First-principles data

DLPNO-CCSD(T)/CBS//B3LYP-D4 plus ωB97M-V/SMD solvation run on cleavage of the Si–Br bond by water, assisted by HF, in the Si(SiH3)3–Br cluster model of halogen-etched silicon in aqueous solution, 3 additional explicit water molecules, 1 M etchant, associative mechanism (remark: this method missed its lab check; no saddle was found, so a constrained structure stands in for it) finished: Gibbs free energy of the first transition state (Si-O bond formation) relative to the separated reactants at 25 °C = 46.1 kJ mol⁻¹
r2SCAN-D4/SMD//B3LYP-D4 run on Ta–O bond cleavage in TaO(OH)2-OTaO(OH)2 (a cluster model of Ta2O5) by H2O2 in aqueous solution with the reagent's O–O bond left intact, 3 additional explicit water molecules, 1 M etchant, pathway in which the metal first binds the incoming group (remark: this method missed its lab check; includes the metal's uptake of water; the metal may hold too few waters; forms with a further bridge, which can be much lower, were left out) finished: Gibbs free energy of the first transition state (Ta-O bond formation) relative to the separated reactants at 25 °C = -59.3 kJ mol⁻¹, ΔG(INT1) at 25 °C relative to separated reactants (scissile bond intact, incoming non-water ligand coordinated to the metal) = -92.9 kJ mol⁻¹, relative free energy of TS3 (2 H transfers, 25 °C, isolated reactants = 0) = -70.2 kJ mol⁻¹
PBE0-D3(BJ)/SMD//B3LYP-D4 run on aqueous hydrolysis of the Si-N bond of Si(OSiH3)(NH2)2-NHSiH3 (SiON cluster model) assisted by H3PO4, 3 additional explicit water molecules, 1 M etchant, associative mechanism (remark: this method missed its lab check; no saddle was found, so a constrained structure stands in for it) finished: Gibbs free energy of the first transition state (Si-O bond formation) relative to the separated reactants at 25 °C = 6.1 kJ mol⁻¹
ωB97M-V/SMD//B3LYP-D4 run on oxidation of the Ga–As bond in the GaAs cluster model Ga(OH)2(H2O)-AsH2 by HO2⁻ in water, 3 extra explicit H2O, [etchant] = 1 M, multistep oxidation pathway (remark: this method missed its lab check; probably too high, as this functional overestimates saddles with a long O-O bond; includes the metal's uptake of water; the metal may hold too few waters) finished: first transition-state Gibbs energy relative to separated reactants for As–O formation and O–O dissociation at 25 °C = 58.9 kJ mol⁻¹
r2SCAN-D4/SMD//B3LYP-D4 run on reaction in water of the OH⁻ anion with the silicon nitride model compound SiF3-N(SiH3)2 to break the Si–N bond, 1 further explicit water, etchant at 1 mol/L, associative path (remark: this method missed its lab check; no saddle was found, so a constrained structure stands in for it; with so few waters the separated reactants lie too high, so the etchant seems too reactive) finished: relative Gibbs energy of TS1 (Si-O bond forming and H transfer, 25 °C, separated reactants taken as zero) = 26.6 kJ mol⁻¹
LC-ωPBE-D3(BJ)/SMD//B3LYP-D4 run on the aqueous oxidation of the Ge-Ge bond of Ge(GeH3)2(OH)-GeH3 (a cluster model of germanium) by peracetic acid with HF, 3 further explicit waters, etchant at 1 mol/L, its parts already together, multistep oxidation (remark: this method missed its lab check; no saddle was found, so a constrained structure stands in for it) finished: relative Gibbs energy of TS1 (Ge-O bond forming and H transfer, 25 °C, separated reactants taken as zero) = 46.4 kJ mol⁻¹
LC-ωPBE-D3(BJ)/SMD//B3LYP-D4 run on F⁻-mediated aqueous scission of the Si-Ge bond in Si(OSiH3)2(GeH3)-GeH3, modelling SiGe capped by its native oxide, 3 additional explicit water molecules, 1 M etchant, associative mechanism (remark: this method missed its lab check) finished: Gibbs free energy of the first transition state (Si-F bond formation) relative to the separated reactants at 25 °C = 43.6 kJ mol⁻¹
ωB97M-V/SMD//B3LYP-D4 run on water attack on the SiN_x model cluster Si(NH2)2(OH)-NHSiH3 in the aqueous phase with rupture of the Si–N bond, neat H₂O, associative path, 6 added explicit H₂O (remark: this method missed its lab check; in ωB97M-V/SMD it lies below a neighboring minimum, so is no barrier from that side) finished: Gibbs free energy of the first transition state (Si-O bond formation) relative to the separated reactants at 25 °C = 47.4 kJ mol⁻¹, G_rel of the 2nd TS (H transfer, 25 °C, reference: reactants at infinite separation) = 49.0 kJ mol⁻¹, relative free energy of TS3 (2 H transfers, 25 °C, isolated reactants = 0) = 45.2 kJ mol⁻¹, relative Gibbs energy of TS5 (H transfer, 25 °C, separated reactants = 0) = 21.0 kJ mol⁻¹, ΔG(TS6, Si–N cleavage) vs. separated reactants at 25 °C = 7.1 kJ mol⁻¹
DLPNO-CCSD(T)/CBS//B3LYP-D4 plus ωB97M-V/SMD solvation run on aqueous cleavage of the Si-H bond of SiF3-H by F⁻ with NH4⁺, associative mechanism, 3 additional explicit waters, preformed etchant complex at 1 mol/L (remark: this method missed its lab check; no saddle was found, so a constrained structure stands in for it; in ωB97M-V/SMD it lies below a neighboring minimum, so is no barrier from that side) finished: Gibbs free energy of the first transition state (Si-F bond formation) relative to the separated reactants at 25 °C = 29.0 kJ mol⁻¹
LC-ωPBE-D3(BJ)/SMD//B3LYP-D4 run on breaking of the Ge-Si bond in a cluster model of SiGe, GeH2F-SiH3, on reaction with OH⁻ in the aqueous phase, 3 additional explicit water molecules, 1 M etchant, associative mechanism (remark: this method missed its lab check; no saddle was found, so a constrained structure stands in for it; in ωB97M-V/SMD it lies below a neighboring minimum, so is no barrier from that side) finished: Gibbs free energy of the first transition state (Ge-O bond formation) relative to the separated reactants at 25 °C = 30.5 kJ mol⁻¹